r2SCAN run on CsIBr2 [R-3m], (11-20) surface, 6.4 Å film finished: ionisation energy = 6.4 eV
HSE06 run on tolovkite (IrSbS), (001) surface plane, 6.0 Å thick finished: ionisation energy = 5.3 eV
HISS run on CuBO2 [I-42d], (110) surface, 12.2 Å film finished: ionisation energy = 6.4 eV
r2SCAN run on monoclinic ordered MoS0.5Te1.5 [C2/m], ultrathin sheet, number of layers: 3 (remark: doubtful) finished: ionisation energy = 5.0 eV
HSE06 run on monoclinic IrYO4 [P21/c], (001) surface plane, 3.6 Å thick finished: ionisation energy = 6.1 eV
r2SCAN run on pyrite-type MgTe2, (110) surface plane, 7.4 Å thick finished: ionisation energy = 5.0 eV
rVV10 run on SrS2O6 [R3], sheet, 1 layer finished: ionisation energy = 8.2 eV
PBEsol run on rhombohedral InHgPSe [R3m], (11-20) surface plane, 6.3 Å thick finished: ionisation energy = 5.4 eV
BEEF-vdW run on PtSn2HfSe8, ultrathin sheet finished: ionisation energy = 6.0 eV
r²SCAN+D3(BJ)-ATM run on orthorhombic ZnCa2O3 [Immm], (100) surface plane, 9.7 Å thick finished: ionisation energy = 4.0 eV
HSE06 run on SrCu2SiS4 [I-42m], (100) surface, 6.1 Å film finished: ionisation energy = 5.7 eV
HISS run on orthorhombic ZnMg2O3 [Ama2], (010) surface plane, 11.9 Å thick finished: ionisation energy = 7.2 eV
HISS run on trigonal In4NP3 [P3m1], (11-20) surface plane, 8.0 Å thick finished: ionisation energy = 6.0 eV
HSE06 run on rhombohedral ordered Cd0.8Zn0.2O [R3m], (11-20) surface plane, 7.0 Å thick finished: ionisation energy = 6.5 eV
r2SCAN run on rhombohedral Cd3BeS2Te2 [R3m], (11-20) surface plane, 4.2 Å thick finished: ionisation energy = 6.1 eV
LDA run on trigonal Al2SrGe2O8 [P-3], (10-11) surface plane, 11.9 Å thick finished: ionisation energy = 6.2 eV